First-principles data

Crystal  Space group  Case  Functional  Remark  Result
amorphous oxide of In and Zn in the atomic ratio 1:2  -  O atom (bonded to 4 Zn; 3.31 Å from the defect) at interstitial H (charge -1; as H on metal; nearest metals Zn at 1.7 Å, Zn at 1.7 Å, Zn at 2.6 Å, Zn at 2.7 Å and Zn at 2.9 Å)  r2SCAN  not checked against measurements; a learned potential made the glass; usually not the lowest form at this charge; includes a lasting rearrangement of the glass; without the cell's charged background, about 0.2 eV higher per unit of positive charge; with the core hole its sign may differ  initial-state O 1s binding-energy shift (relative to its element's mean in the defect-free film) 0.21 eV; initial-state O 1s binding-energy shift (relative to the same atom without the defect) 0.09 eV
hydroxylated monoclinic ZrO2(-111), with 4.5 bridging OH per nm²  -  Br atom (bonded to H, and to Zr of the surface) of intact adsorbed HBr, coverage 0.75 per nm²  r²SCAN on r²SCAN+rVV10 geometries  at best metastable, as a reacted form is lower  Bader charge of Br (ground state) -0.13 e; Bader charge of Br (with the core hole, counting its charge) 0.41 e; adsorbate's gain of Bader electrons with the core hole (which overstates the charge transfer) 0.14
(101) face of α-cristobalite (SiO2) bearing 4.9 single silanols (≡Si–OH) per square nanometre  -  reaction O-SiH3* + tBuOH → O-SiH2(OtBu)* + H2 (co-reactant's ligand exchange; following O-H* + SiH3(NiPr2) → O-SiH3* + HNiPr2; the grafted Si is bonded to one O of the surface), simulation box cross-sectional area: 1.63 nm2  r²SCAN+rVV10  -  zero-point correction to the activation barrier (from the adsorbed state) -0.13 eV; zero-point correction to the transition-state energy (relative to the separated reactants) -0.11 eV; zero-point correction to the adsorption energy before reaction 0.02 eV; zero-point correction to the reaction energy (from the separated reactants to the separated products) -0.20 eV
amorphous oxide of Ga and Zn in the atomic ratio 5:1  -  O atom (bonded to 3 Ga at 1.87 to 2.11 Å), no defects, quench #5  HSE06 on r²SCAN geometries  such values missed their lab check; a learned potential made the glass  quadrupole coupling C_Q of ¹⁷O 3.52 MHz
Ti(NMe2)4 adsorbed on fluorinated anatase TiO2(101), with 5.2 terminal F and 5.2 bridging F per nm²  -  molecular adsorbate, areal density 0.86 nm⁻²  r²SCAN+rVV10  the gap nearly closes, so it's sensitive to the cell and method  net Bader charge on the adsorbate 0.96 e; vacuum level shift on adsorption -2.62 eV; magnitude of the adsorbate's Hirshfeld spin moment 0.97 μB
interstitial H in amorphous In2O3 (in cells of 150 atoms)  -  mean over sites, Fermi level at the conduction band minimum, against ½H2  DD-PBE0  a learned potential made the glass; not checked against measurements; some of its traps are shallow in r2SCAN, and may ionise in a larger cell  formation energy (charge -1) 1.09 eV
wurtzite gallium nitride  -  defect pair of a vacancy on the nitrogen sublattice and a substitutional manganese impurity at the gallium site, charge 0, spin 5/2, about Cs symmetry, nucleus: Mn with 3 N at 2.06 Å, part of the defect and with the most spin  PBEsol on HSE06 geometries  not checked against measurements  quadrupole coupling eQVzz/h of ⁵⁵Mn 54.7 MHz
monoclinic hafnium oxide  -  defect pair of a substitutional sulfur impurity at the oxygen site and a substitutional aluminum impurity at the hafnium site, charge -1, on the O site with 4 Hf at 2.14 to 2.25 Å, atom: S with 1 Al at 2.24 Å, 3 Hf at 2.48 to 2.54 Å and 5 O at 2.72 to 2.85 Å, part of the defect  HSE06 ΔSCF on r²SCAN geometries  such values missed their lab check, which had only other elements  core-level S 2p binding-energy shift (relative to S on O's site at charge 0) 0.11 eV
gas-phase protolysis WH2Cp2 + H2O2 → WH(OOH)Cp2 + H2  -  -  PW6B95-D3(BJ)//ωB97X-D3(BJ)  the same calculation in ωB97M-V missed its lab check on transition metals' reaction enthalpies  reaction enthalpy at 298 K -20.8 kJ/mol
bare Pd(111)  -  Cl atom (bonded to 3 Pd of the surface) of reacted HCl (split into Cl (on Pd) and H (on Pd)), coverage 0.95 per nm²  r²SCAN+rVV10  other products may be lower  shortest bond length Cl-Pd (to the surface) 2.39 Å; longest bond length Cl-Pd (to the surface) 2.51 Å; height above the adsorbate-free surface's top heavy atom 1.8 Å
4H-SiC  P63mc  N on C's site next to Ti on Si's site, 4H polytype, charge 0, spin 1/2, on the hexagonal site of C and the quasi-cubic site of Si, about Cs symmetry, nucleus: Ti with 3 C at 2.01 to 2.13 Å and 1 N at 2.11 Å, part of the defect and with the most spin  HSE06  -  net spin on the atom (in its Voronoi cell) 0.853 electrons; net s spin on the atom (in its PAW sphere) 0.007 electrons; net p spin on the atom (in its PAW sphere) 0.005 electrons; net d spin on the atom (in its PAW sphere) 0.792 electrons
reaction Ni(CH2CHCH2)(Cp)* + H* → Ni(CH2CHCH2)* + CpH* on Al-terminated NiAl(100)  -  -  harmonic transition-state theory on optB88-vdW//rev-vdW-DF2  the same calculation in rev-vdW-DF2 missed its lab check on barriers; only an estimate, as no saddle converged  log10 of the forward rate constant in s⁻¹ (200 °C, per site at unit coverages) 3.2; log10 of the forward rate constant in s⁻¹ (300 °C, per site at unit coverages) 4.9; log10 of the forward rate constant in s⁻¹ (400 °C, per site at unit coverages) 6.1; log10 of the backward rate constant in s⁻¹ (300 °C, per site at unit coverages) -2.2
amorphous oxide of In and Zn in the atomic ratio 1:5  -  Zn atom (with a share of the trapped electrons; neighbours O at 1.90 and 2.11 Å; H at 1.60 Å; nearest metal Zn at 2.88 Å; 1.6 Å from the defect) at an O vacancy with one H 2.3 Å away (charge -1; as H on metal; the missing O was bonded to 1 In and 4 Zn; the metals nearest to the vacant site are Zn at 1.5 Å, Zn at 1.7 Å, Zn at 2.0 Å, Zn at 2.4 Å and In at 2.4 Å)  r2SCAN  a learned potential made the glass; it may ionize in a larger cell; metals trap two of the electrons, and in HSE06 such forms are almost never as stable as charge +1  gain of s electrons in the atom's sphere (relative to the same atom without the defect) 0.05
amorphous oxide of Ga and Zn in the atomic ratio 2:1  -  O atom (bonded to 2 Ga and 1 Zn; 2.81 Å from the defect) at an O vacancy with one H 3.0 Å away (charge -1; as H on metal; the missing O was bonded to 2 Ga and 2 Zn; the metals nearest to the vacant site are Ga at 1.1 Å, Ga at 1.7 Å, Zn at 2.5 Å, Ga at 3.2 Å and Zn at 3.4 Å)  r2SCAN  such values missed their lab check; a learned potential made the glass; metals trap two of the electrons; includes a lasting rearrangement of the glass  quadrupole coupling C_Q of ¹⁷O 5.17 MHz; field-gradient asymmetry η 0.31
hafnon (hafnium silicate)  -  defect pair of a substitutional yttrium impurity at the hafnium site and a silicon-on-hafnium antisite defect, charge 0, spin 1/2, about Cs symmetry, nucleus: Hf with 8 O at 2.08 to 2.29 Å, 4.13 Å from the atom with the most spin  r²SCAN on HSE06 geometries  a lower, rearranged state exists  net spin on the atom (in its Voronoi cell) 0.000 electrons
a-InGaZnO4 at a low density of 5.53 g/cm³  -  O atom (neighbours Zn at 1.83 Å (which has 3 O), Ga at 1.84 Å (4 O), In at 2.15 Å (6 O); 3.07 Å from the defect) at an O vacancy (charge +2; the missing O was bonded to 1 Ga and 3 Zn; nearest metals Ga at 2.3 Å, Zn at 2.6 Å, Zn at 3.1 Å, Zn at 3.5 Å and Ga at 3.6 Å)  r²SCAN with half a core hole  such values missed their lab check; a learned potential made the glass  shift of the onset of the O K-edge absorption (relative to the same atom without the defect) -0.88 eV; shift of the centroid of the O K-edge absorption (relative to the same atom without the defect) -0.30 eV